interstitial F in amorphous In-Ga-O with an In/Ga atomic ratio of 1/2 (at a site where it rests at charge -1 as a fluoride ion, with F bonded to Ga at 1.87 Å, Ga at 2.00 Å, Fermi level at the conduction band minimum, against ½F2) was studied in HISS (remark: a learned potential made the glass; not checked against measurements; one site in one model), where its energy required to form the defect in charge state -1 equals -3.08 eV.
Mo(CO)(NO) adsorbed on Mo(110) was studied in rev-vdW-DF2 (remark: this method missed its lab check), where its formation energy (reference states: Mo(s), CH4(g), H2O(g), NH3(g), H2(g)) equals 1.64 eV.
IrH(PF3)3 adsorbed on CO-precovered Ir(111) with 5.6 CO per nm² (1.61 nm² cell) was studied in r²SCAN+rVV10//rev-vdW-DF2 (remark: the same calculation in rev-vdW-DF2 missed its lab check on clean surfaces), where its formation energy w.r.t. Ir(s) + HF(g) + PH3(g) + H2(g) equals -9.14 eV and its adsorption energy relative to that on the clean surface (positive = destabilized) equals 0.46 eV.
Si(CH3)(N(C(CH3)(NCH(CH3)2))(CH(CH3)2)) adsorbed on Cu(111) was studied in RPBE//rev-vdW-DF2 (remark: the same calculation in rev-vdW-DF2 missed its lab check), where its formation energy referenced to gas-phase CH4, SiH4, NH3 and H2 equals 9.74 eV.